Simulation summary

With HSE06, we obtain for an interstitial Li atom next to a substitutional Ca impurity at the Hf site (Liᵢ–Ca_{Hf}) in monoclinic HfO₂ (P2₁/c) (charge 0, spin 1/2, about C1 symmetry, nucleus: Ca with 7 O at 2.21 to 2.41 Å and 1 Li at 2.34 Å, part of the defect, 2.36 Å from the atom with the most spin) (remark: this charge is never the stable one; the isotropic part lacks core polarization) a principal ⁴³Ca hyperfine value (smallest in size) of -0.86 MHz, a principal ⁴³Ca hyperfine value (middle in size) of -0.90 MHz and a principal ⁴³Ca hyperfine value (largest in size) of -5.95 MHz.